Calculated properties

According to SevenNet-l3i5 (machine-learned potential), In4AsBi3 (space group R3m) has a lowest ω_opt(Γ) (< 0 if imaginary) of 20.87 cm-1.

According to r²SCAN, PtZr6Sb2 (space group P-62m) (biaxial ε_∥ = +2.4%, (11-20) plane) has a lowest ω_opt(Γ) (< 0 if imaginary) of 90.85 cm-1.

At the rVV10 level, P4S5 (space group P21) shows a lowest ω_opt(Γ) (< 0 if imaginary) of 32.62 cm-1.

According to PBEsol, Ga2CuPdHf (space group I-4m2) has a lowest ω_opt(Γ) (< 0 if imaginary) of 81.01 cm-1.

According to GFN1-xTB (tight binding), GeSiC (space group Imm2) (+1.5% uniaxial strain parallel to [100]) has a lowest ω_opt(Γ) (< 0 if imaginary) of 97.91 cm-1.

At the MACE-MPA-0 (machine-learned potential) level, GaHf2O (space group R3m) (remark: doubtful: it relaxed to a cell whose proportions differ from the given one's by over 8%) shows a lowest ω_opt(Γ) (< 0 if imaginary) of 71.63 cm-1.

According to MACE-MPA-0 (machine-learned potential), In4Co4BiSb3 (space group P-43m) has a lowest ω_opt(Γ) (< 0 if imaginary) of 59.64 cm-1.

At the r2SCAN+D3(BJ) level, CdSr2O2Br2 (space group C2/m) shows a lowest ω_opt(Γ) (< 0 if imaginary) of 65.87 cm-1, a one-third of the trace of the high-frequency dielectric tensor of 3.600 and a mean long-wavelength refractive index of 1.897.

According to MACE-MPA-0 (machine-learned potential), ordered Zr0.25Ti0.75Si (space group Cm) (-1% uniaxial strain parallel to [100]) has a lowest ω_opt(Γ) (< 0 if imaginary) of 121.1 cm-1.

According to PET-OMat-S (machine-learned potential), Ru3Si (space group Fm-3m) (with the lattice vectors of Fe3Si) has a lowest ω_opt(Γ) (< 0 if imaginary) of 265.5 cm-1.

According to r²SCAN, NbTaSr2F14 (space group Pm) (biaxial ε_∥ = +1.5%, (001) plane) has a lowest ω_opt(Γ) (< 0 if imaginary) of 51.25 cm-1, a one-third of the trace of the high-frequency dielectric tensor of 2.411 and a mean long-wavelength refractive index of 1.553.

According to Stillinger-Weber (force field), Cd3ZnSSe2Te (space group Cm) (+1% uniaxial strain parallel to [010]) has a lowest ω_opt(Γ) (< 0 if imaginary) of 66.69 cm-1.